GGA-PBEsol gives ordered Mg$_{0.6}$Zn$_{0.4}$S [I4/mmm] a heat of formation of -1.10 eV per atom.